DFT results

formula, symmetry, system, functional, remark, result
CaP4, P21/c, "(010)-oriented surface, 5.2 Å thin film", DFT-PBEsol, -, ionization potential (IP) 5.15 eV
Na3LiNpO5, Cm, -, DFT-PBEsol, -, polycrystalline longitudinal elastic wave velocity v_l 4.592 km/s; aggregate shear-wave velocity V_S 2.689 km/s; Debye temperature from elastic constants 384.4 K
MoAlSb, I4mm, "(100)-oriented surface, 8.6 Å thin film", DFT-PBEsol, -, electronic DOS in a window of about ±0.2 eV centered on the Fermi energy 0.807 states/eV per atom
Cu4InSn2Bi, Pmm2, -, DFT (r2SCAN), -, mean In–neighbor distance (6 nearest neighbors) 2.761 Å
SrCa2Au3, P4/mmm, "(101)-oriented surface, 6.9 Å thin film", r²SCAN+SOC, -, workfunction 3.15 eV
ordered Hf1.5Zr0.5NbVN4, P1, -, hybrid DFT (HSE06), -, ΔH_f -1.47 eV atom⁻¹
CdZn2Se3, P3m1, "aluminum substitutional on zinc (Al_Zn) (site 1 of 2), 1/8 substitution", PET-OMat-S (machine-learned potential), -, energy of substitution 0.36 eV
Ga7PAs2Sb4, Cm, "selenium substitutional on arsenic (Se_As) (site 2 of 2), 1/6 substitution", DFT (r2SCAN), doubtful, energy of substitution 0.14 eV
ordered Hf0.5Zr0.5SSe, -, "bismuth substitutional on zirconium (Bi_Zr) in a sheet, 25% Bi doping", DFT (r2SCAN), -, thickness d from the bottommost to the topmost atom 3.271 Å; average distance from the impurity site to the 6 nearest atoms 2.828 Å; per-atom area change ΔA/A_0 1.494 %
ordered PbSnSe0.25Te1.75, Cm, "neutral lead vacancy (V_Pb) (site 2 of 4), 48-atom simulation cell", hybrid DFT (HSE06), -, theoretical largest energy gap near the Fermi level 0.734 eV; theoretical E_gap (HOMO-LUMO) 0.000 eV
Sr2PdO4, Pbam, -, DFT (r2SCAN), -, harmonic average of the effective mass of holes over crystal directions 1.663 m0
ordered In0.4Ga0.6P0.2Sb0.8, R3m, "(11-20)-oriented surface, 6.5 Å thin film", r²SCAN+rVV10+SOC, doubtful: it includes the strain energy of another functional's geometry, E_surf 0.57 J/m2
ordered Cs0.5Rb0.5CdP, P-3m1, "germanium substitutional on phosphorus (Ge_P), 1/8 substitution", DFT (r2SCAN), "doubtful: the moment doesn't fit the electron count, so bands are partly filled on this k-mesh", theoretical E_gap (HOMO-LUMO) 0.000 eV; theoretical largest energy gap near the Fermi level 0.208 eV
Pd3AuIn, Cmcm, -, PET-OMat-S (machine-learned potential), without LO-TO splitting, maximum zone-center phonon frequency (no LO-TO splitting) 181 cm-1
In6PAsSb4, P1, "tellurium substitutional on antimony (Te_Sb) (site 3 of 4), 1/8 substitution", r²SCAN+D3(BJ), doubtful: it includes the strain energy of another functional's geometry, energy of substitution 0.03 eV
Sc4PS4, I4/m, "neutral Sc vacancy, 36-atom cell, from the pure elements", PET-OMAD-S (machine-learned potential), -, formation energy 3.88 eV
V5S8, C2/m, "hafnium substitutional on vanadium (Hf_V) (site 1 of 3), 1/10 substitution", DFT (r2SCAN), -, lattice parameter along the a axis 11.49 Å; lattice constant b 6.995 Å; c 8.112 Å; average distance from the impurity site to the 6 nearest atoms 2.527 Å; atomic volume change ΔΩ/Ω_0 7.434 %
Mn2IrAl, F-43m, "(110) surface, 4.1 Å film", PBEsol+DMFT, -, max. long-lived d moment (PM state) 4.041 μ_B; largest equal-time local magnetic moment of any d shell 4.120 μ_B
YScTe3, P21/m, "(010) surface, 8.4 Å film", DFT-PBEsol, -, E_vac − E_CBM 4.72 eV
edgarite (Nb3FeS6), P6322, "Cr substituting for Fe, 1 in 4", DFT-PBEsol, -, energy of substitution -0.42 eV
La4YAu5, P4/mmm, "(110)-oriented surface, 7.8 Å thin film", DFT-PBEsol, -, electronic DOS in a window of about ±0.2 eV centered on the Fermi energy 0.965 states/eV per atom
AgSCO3F3, R-3, "nanosheet, 1-layer-thick film", r²SCAN+D3(BJ), -, ionization potential (IP) 7.04 eV
Ti3TaGa2C2, P3m1, "chlorine substitutional on carbon (Cl_C) (next to 6 Ti), 1/8 substitution", vdW-DF3-opt2, doubtful: it includes the strain energy of another functional's geometry, energy of substitution 1.36 eV
ordered Cd0.5Hg0.5S0.25Te0.75, Cm, "(010)-oriented surface, 9.0 Å thin film", HISS, -, ionization potential (IP) 6.00 eV